Calculations on gaseous GeH3(iPr) (name: isopropylgermane) with binary-encounter-Bethe (BEB) theory on Hartree-Fock orbitals with an ωB97M-V threshold (remark: not checked against measurements) yield an electron-impact ionisation rate coefficient for Maxwellian electrons at kT = 2 eV of 2.4e-16 m³/s, an electron-impact ionisation rate coefficient for Maxwellian electrons at kT = 3 eV of 2.2e-15 m³/s, an electron-impact ionisation rate coefficient for Maxwellian electrons at kT = 5 eV of 1.6e-14 m³/s and an electron-impact ionisation rate coefficient for Maxwellian electrons at kT = 10 eV of 8.7e-14 m³/s. Calculations on gaseous Sn(SH)3 (name: tris(sulfanyl)tin) with binary-encounter-Bethe (BEB) theory on Hartree-Fock orbitals with an ωB97M-V threshold (remark: not checked against measurements) yield an electron-impact ionisation rate coefficient for Maxwellian electrons at kT = 2 eV of 7.3e-16 m³/s, an electron-impact ionisation rate coefficient for Maxwellian electrons at kT = 3 eV of 5.1e-15 m³/s, an electron-impact ionisation rate coefficient for Maxwellian electrons at kT = 5 eV of 2.9e-14 m³/s and an electron-impact ionisation rate coefficient for Maxwellian electrons at kT = 10 eV of 1.3e-13 m³/s. Calculations on gaseous SiEt3Cl (name: chlorotriethylsilane) with binary-encounter-Bethe (BEB) theory on Hartree-Fock orbitals with an ωB97M-V threshold (remark: not checked against measurements) yield an electron-impact ionisation rate coefficient for Maxwellian electrons at kT = 2 eV of 4.1e-16 m³/s, an electron-impact ionisation rate coefficient for Maxwellian electrons at kT = 3 eV of 3.7e-15 m³/s, an electron-impact ionisation rate coefficient for Maxwellian electrons at kT = 5 eV of 2.7e-14 m³/s and an electron-impact ionisation rate coefficient for Maxwellian electrons at kT = 10 eV of 1.5e-13 m³/s. Calculations on gaseous TaBr2 (name: tantalum dibromide) with binary-encounter-Bethe (BEB) theory on Hartree-Fock orbitals with an ωB97M-V threshold (remark: not checked against measurements; Hartree-Fock's electronic state may differ from DFT's; a ground state's spin is unsure) yield an electron-impact ionisation rate coefficient for Maxwellian electrons at kT = 2 eV of 9.2e-16 m³/s, an electron-impact ionisation rate coefficient for Maxwellian electrons at kT = 3 eV of 5.6e-15 m³/s, an electron-impact ionisation rate coefficient for Maxwellian electrons at kT = 5 eV of 2.9e-14 m³/s and an electron-impact ionisation rate coefficient for Maxwellian electrons at kT = 10 eV of 1.2e-13 m³/s.